DFT results

We ran r2SCAN shifted to the HSE06 gap on Cu(PF6)F (space group Imma, No. 74) and found that its a-axis refractive index at 589 nm is 1.42, its real part of the refractive index for E ∥ b at 589 nm is 1.36 and its refractive index along the c axis at 589 nm is 1.37.
We ran r2SCAN+U shifted to the HSE06 gap on Na3Ca2UO6 (space group C2/m, No. 12) and found that its refractive index at 589 nm normal to the ab plane is 1.79, its real part of the refractive index for E ∥ b at 589 nm is 1.86 and its a-axis refractive index at 589 nm is 1.87.
We ran r2SCAN+rVV10 shifted to the HSE06 gap on RbRuBrCl6 (space group P1) and found that its principal refractive index at 589 nm (6° from a) is 2.03, its n (λ = 589 nm, E at 32° to c) is 2.14 and its refractive index at 589 nm in a direction 34° from the b axis is 2.67.
We ran r2SCAN shifted to the HSE06 gap on ErCuW2O8 (space group P-1) and found that its n (λ = 589 nm, E at 8° to c) is 2.15, its refractive index at 589 nm for light polarized almost perpendicular to the bc plane is 2.44 and its refractive index at 589 nm in a direction 28° from the b axis is 2.60.
When Na2NpI6 (space group R-3) is calculated with r2SCAN+rVV10 shifted to the HSE06 gap, the n_⊥c (λ = 589 nm) is 2.21 and the refractive index along the c axis at 589 nm is 2.23.
When BaYF6 (space group P-1, No. 2) is calculated with r2SCAN shifted to the HSE06 gap, the n (λ = 589 nm, E at 17° to c) is 1.51, the principal refractive index at 589 nm (51° from a) is 1.52 and the refractive index at 589 nm in a direction 16° from the b axis is 2.15.
When InSb3S6 (space group Cmc21) is calculated with r2SCAN+rVV10 shifted to the HSE06 gap, the a-axis refractive index at 589 nm is 3.82, the real part of the refractive index for E ∥ b at 589 nm is 3.42 and the refractive index along the c axis at 589 nm is 3.74.
We ran r2SCAN+U shifted to the HSE06 gap on NiCoP4O12 (space group C2/c) and found that its refractive index at 589 nm for light polarized almost perpendicular to the bc plane is 1.65, its real part of the refractive index for E ∥ b at 589 nm is 1.66 and its n (λ = 589 nm, E at 9° to c) is 1.67.
When GeSeS (space group Pmm2, No. 25) is calculated with r2SCAN+rVV10 shifted to the HSE06 gap, the a-axis refractive index at 589 nm is 2.45, the real part of the refractive index for E ∥ b at 589 nm is 2.87 and the refractive index along the c axis at 589 nm is 2.73.
We ran r2SCAN+rVV10 shifted to the HSE06 gap on Ba2CuTeS5 (space group Cmc2_1, No. 36) and found that its a-axis refractive index at 589 nm is 2.46, its real part of the refractive index for E ∥ b at 589 nm is 2.81 and its refractive index along the c axis at 589 nm is 2.90.
When VP4O12 (space group Pbcn) is calculated with r2SCAN+U shifted to the HSE06 gap, the a-axis refractive index at 589 nm is 1.69, the real part of the refractive index for E ∥ b at 589 nm is 1.66 and the refractive index along the c axis at 589 nm is 1.77.
We ran r2SCAN+rVV10 shifted to the HSE06 gap on RbSeS2 (space group P1, No. 1) and found that its n (λ = 589 nm, E at 39° to c) is 2.15, its refractive index at 589 nm in a direction 23° from the b axis is 2.93 and its principal refractive index at 589 nm (51° from a) is 4.49.